Crystal & Symmetry & System & experimental value & Method & Remark & Result \\
\hline
Ti5Si3 & P63/mcm & In substituting for Si, 1 in 12 & - & DFT-r2SCAN & - & lattice constant a 7.489 Å; lattice constant c 5.150 Å; mean distance from the doped site to its 11 nearest neighbours 2.808 Å; change in volume per atom 2.034 % \\
Cs₂Rb₂RhO₄ & Cm & - & - & DFT-HSE06 & - & formation energy -1.13 eV/atom \\
La2InGa & Fm-3m & (110) surface, 10.8 Å film & - & rev-vdW-DF2 & - & density of states within about 0.2 eV of the Fermi level 0.796 states/eV per atom \\
Ir₂RhCo₃ & P3m1 & (112̄0) face, 3.9 Å film & - & DFT-PBEsol & - & net magnetic moment 0.87 μB/atom \\
Ti₄In₃ & P6₃/m & - & - & DFT-PBEsol & - & density of states within about 0.4 eV of the Fermi level 1.048 states/eV per atom; shear modulus (Hill average) 31.18 GPa; Young's modulus (Hill average) 85.16 GPa; elastic constant C11 159.9 GPa; elastic constant C12 71.87 GPa; elastic constant C13 78.80 GPa \\
Pt₅NiGeSi₂ & Amm2 & (010) face, 17.3 Å film & - & r²SCAN+rVV10 & - & calculated band gap 0.00 eV \\
HgSb₂S₂Cl₂ & C2/m & - & - & PET-OMat-S (machine-learned potential) & doubtful: it relaxed to a cell whose proportions differ from the given one's by over 8% & elastic Debye temperature 86.48 K \\
beta-NiAl & - & vanadium substituting for nickel, 1 in 16 & - & DFT-HSE06 & - & substitution energy 1.90 eV \\
CaPd₂In₇ & I4/mmm & (100) face, 9.2 Å film & - & r²SCAN+SOC & doubtful: it includes the strain energy of another functional's geometry & surface energy 0.79 J/m2 \\
CrIr₅ & P4/mmm & - & - & PET-OMat-S (machine-learned potential) & - & volume 14.1 Å³/atom \\
BaTiP₂O₈ & P3̄ & - & BaTiP2O8 (phase not stated): band gap 3.8 eV (298 K) & optB88-vdW & - & calculated band gap 2.90 eV \\
TaRhCoZn & I4̄m2 & neutral missing tantalum atom, 32-atom cell & - & SOGGA & - & density of states within about 0.4 eV of the Fermi level 0.557 states/eV per atom \\
Al₂BP₂As & P3m1 & neutral missing arsenic atom, 54-atom cell & - & r²SCAN+D3(BJ)-ATM & - & net spin moment of the cell 1 μB; largest spin moment on one atom 0.174 μB \\
Fe₅Al₂ & R3̄m & - & - & PET-OMat-S (machine-learned potential) & - & elastic constant C44 61.88 GPa; Poisson's ratio (Hill average) 0.289; longitudinal speed of sound in a polycrystal 5.916 km/s; transverse speed of sound in a polycrystal 3.220 km/s; elastic Debye temperature 467.9 K \\
CaNi₄Si₂ & P4₂/mnm & (001) face, 7.2 Å film & - & DFT-PBEsol & - & surface energy 2.06 J/m2 \\
Ti₅Al₂N₃ & R3̄m & zirconium substituting for titanium (site 2 of 3), 1 in 20 & - & PET-OMat-S (machine-learned potential) & - & substitution energy 0.45 eV \\
GaSb & P42/mnm & (001) surface, 6.5 Å film & - & DFT-r2SCAN & - & surface energy 0.49 J/m2 \\
AgCd₂GaO₄ & I4̄2m & chlorine substituting for oxygen, 1 in 16 & - & DFT-r2SCAN & - & lattice constant a 5.220 Å; lattice constant c 9.028 Å; mean distance from the doped site to its nearest neighbour 2.403 Å; change in volume per atom 3.752 % \\
Y₆Ru₈BiSb & P2/m & - & - & DFT-r2SCAN & - & density of states within about 0.4 eV of the Fermi level 0.561 states/eV per atom; energy of mixing from Y3Ru4Sb and Y3Ru4Bi in the R-3m structure 0.187 meV/atom \\
MoW2Pt12 & I4/m & - & - & DFT-PBEsol & - & volume 15.0 Å³/atom \\
CrB-type NbB & Cmcm & (100) surface, 4.9 Å film & - & optB88-vdW & - & density of states within about 0.2 eV of the Fermi level 0.783 states/eV per atom \\
EuCuOSe & P4/nmm & (100) surface, 5.9 Å film & - & DFT-HSE06 & doubtful: it includes the strain energy of another functional's geometry & surface energy 0.89 J/m2 \\
CaZnO₂ & Pnma & - & - & DFT-r2SCAN & - & lattice constant a 5.579 Å; lattice constant b 3.184 Å; lattice constant c 10.71 Å \\
LaRuSbO6 & P312 & Cr substituting for Ru, 1 in 6 & - & DFT-r2SCAN & - & substitution energy -3.68 eV \\